Al5GaSe3S3, atomically thin sheet; DFT (PBE) (remark: doubtful); E_vac − E_VBM 5.83 eV
tetragonal MgH2(100) surface, 9.0 Å thick layer; r2SCAN+D3(BJ); E_vac − E_VBM 6.41 eV
diamond-cubic Ge [Fd-3m], (001) surface, 4.3 Å film, hydrogen-capped; DFT-LDA; E_vac − E_VBM 5.47 eV
Al4P2AsSb(010) surface [Cm], 10.1 Å thick layer; DFT (PBEsol); E_vac − E_VBM 5.25 eV
Ge2SeTe [P21/m], atomically thin sheet, layer count 1; rev-vdW-DF2; E_vac − E_VBM 4.47 eV
alpha-quartz GeO2(0001) surface, 11.4 Å thick layer; HSEsol; E_vac − E_VBM 9.72 eV
Ga3Al2P5(010) surface [Cm], 5.7 Å thick layer; DFT-LDA; E_vac − E_VBM 5.68 eV
Ga2BSbAs2 [P3m1], (11-20) surface, 9.7 Å film; r2SCAN+D3(BJ)-ATM; E_vac − E_VBM 4.99 eV
WMoS4 [C2/m], atomically thin sheet, 2-layer slab; DFT-LDA; E_vac − E_VBM 5.59 eV
HfZrS4 [C2/m], sheet, 1 layer; optB88-vdW; E_vac − E_VBM 6.59 eV
SnSb2Te4 [R-3m], sheet, 1 layer; DFT (r2SCAN); E_vac − E_VBM 5.03 eV
ZnSiN2(11-20) surface [P3m1], 9.1 Å thick layer; HSEsol; E_vac − E_VBM 5.90 eV
t-HfO2(100) surface, 8.8 Å thick layer; DFT-LDA; E_vac − E_VBM 5.38 eV
MgCd3O4(010) surface [Cm], 7.1 Å thick layer; DFT (PBE); E_vac − E_VBM 5.83 eV
CdCl2-type NiI2 [R-3m], sheet, 2 layers; DFT (PBEsol) (remark: not the ground state); E_vac − E_VBM 5.12 eV
BiTeCl [P63mc], atomically thin sheet, 3-layer slab; RPBE+D3 (remark: doubtful); E_vac − E_VBM 6.76 eV
BaAg2S2(10-11) surface [P-3m1], 13.5 Å thick layer; DFT (PBEsol); E_vac − E_VBM 4.82 eV
Sc2Se2Te [R3m], atomically thin sheet, 3-layer slab; DFT-LDA (remark: doubtful); E_vac − E_VBM 5.72 eV
PbO [P4/nmm], atomically thin sheet, 3-layer slab; DFT-LDA; E_vac − E_VBM 4.55 eV
diamond (C), (111) surface, H-terminated 4.1 Å slab; DFT (PBEsol); E_vac − E_VBM 4.07 eV
SnGeSi4(010) surface [Imm2], H-terminated 4.0 Å slab; hybrid DFT (HSE06); E_vac − E_VBM 5.24 eV
In2Ga2PAs3(11-20) surface [R3m], 10.2 Å thick layer; DFT (PBE); E_vac − E_VBM 4.92 eV
AlN(10-10) surface, 10.8 Å thick layer; revTPSS; E_vac − E_VBM 5.66 eV; vs experiment: AlN (P63mc): ionisation energy 9.5 eV (air-exposed epitaxial film, unchanged after sputter and anneal, synchrotron ARUPS)
In2SSe, atomically thin sheet; HSE06@PBE (remark: doubtful); E_vac − E_VBM 6.73 eV
Zr4S4TeSe3, atomically thin sheet; hybrid DFT (HSE06) (remark: doubtful); E_vac − E_VBM 5.86 eV
MgCd3S2Te2(11-20) surface [R3m], 4.3 Å thick layer; DFT (PBEsol); E_vac − E_VBM 5.80 eV
In6Te3Se2S, atomically thin sheet; DFT (r2SCAN) (remark: doubtful); E_vac − E_VBM 5.86 eV
GeBi2Te4, atomically thin sheet, biaxially strained in-plane by +1%; DFT (r2SCAN); E_vac − E_VBM 5.37 eV
HfZrO4(001) surface [P21/c], 10.8 Å thick layer; DFT-LDA; E_vac − E_VBM 6.86 eV
hexagonal antiperovskite Ba3NSb(11-20) surface, 15.2 Å thick layer; hybrid DFT (HSE06); E_vac − E_VBM 2.32 eV
Ca2NBr(11-20) surface [R-3m], 3.7 Å thick layer; PBE+D3; E_vac − E_VBM 2.95 eV
α-PtO2 [P-3m1], atomically thin sheet, layer count 1; DFT (PBEsol); E_vac − E_VBM 7.19 eV